Simulation summary

compound, space group, theory, result
RbLi2CuSe2, I4/mmm, r²SCAN+rVV10 shifted to the HSE06 gap, refractive index perpendicular to the c axis at 589 nm 2.04; refractive index n_c at 589 nm 2.28
ScRu3Sn2, P-3m1, r2SCAN, Fermi-level DOS projected onto Sc 3d orbitals (per eV per Sc atom) 0.20; Fermi-level DOS projected onto Ru 4d orbitals (per eV per Ru atom) 0.38; Fermi-level DOS projected onto Sn 5s orbitals (per eV per Sn atom) 0.023; Fermi-level DOS projected onto Sn 5p orbitals (per eV per Sn atom) 0.11
Cu₅Si (pentacopper silicide), Cmmm, r2SCAN, "ε″ (interband, 0.5 eV) 95; ε″ (interband, 0.75 eV) 29; ε″ (interband, 1 eV) 17; ε″ (interband, 1.25 eV) 11; ε″ (interband, 1.5 eV) 7.1; ε″ (interband, 2 eV) 6.0"
Na2SrThS4, P2/m, r²SCAN+rVV10, enthalpy of formation -2.03 eV/atom
K₃O₈RhY₃, R-3m, r2SCAN, average Bader volume of K 19.0 Å3; average Bader volume of Y 12.8 Å3; average Bader volume of Rh 12.0 Å3; average Bader volume of O 16.0 Å3
Zr2Pd3Si4, Cmce, r2SCAN, average imaginary part of the interband relative permittivity (800–2500 nm) 32
Y2WCrC3, Cm, r2SCAN, density of states at the Fermi energy 0.42 per eV per atom
As₂Ca₃Rh, Pnma, r2SCAN, main component V_zz of the EFG tensor at Rh 11.0 ×10²¹ V/m²; Rh-site field-gradient asymmetry parameter 0.50
CoRuTiZn, P4mm, r2SCAN, "ε″ (interband, 0.5 eV) 82; ε″ (interband, 0.75 eV) 35; ε″ (interband, 1 eV) 31; ε″ (interband, 1.25 eV) 28; ε″ (interband, 1.5 eV) 26; ε″ (interband, 2 eV) 22"
Co₂Hf₂In₅Zr₂, P2/m, r2SCAN, magnitude of the Co spin magnetic moment with spin-orbit coupling 0.97 μ_B
Rb3USb3Se8, R-3m, r²SCAN+rVV10, main component V_zz of the EFG tensor at Rb -4.93 ×10²¹ V/m²; Rb-site field-gradient asymmetry parameter 0.46; absolute value of eQV_zz/h at the rubidium nucleus 15.9 MHz; max. NQR freq. (Rb) 8.24 MHz; main component V_zz of the EFG tensor at Sb 3.72 ×10²¹ V/m²; Sb-site field-gradient asymmetry parameter 0.83
Ra3TcO6, C2/m, r2SCAN, shortest Tc–O bond length 1.87 Å; shortest Ra–O bond length 2.65 Å
Ca₂Ge₃Pt₇Sc, I-4m2, r2SCAN, shortest Pt–Ge bond length 2.43 Å; nearest-neighbour Pt–Pt distance 2.84 Å; shortest Sc–Pt bond length 2.84 Å; shortest Ca–Pt bond length 3.10 Å
Au₂LaSn₂, I4/mmm, r2SCAN, calculated bandgap 0.00 eV
NbPdS₂, P6₃/mmc, r2SCAN, density of states at the Fermi energy 0.45 per eV per atom
AgRbS, Cmcm, HSE06, calculated minimum direct band gap 3.42 eV; calculated band gap with SOC 3.01 eV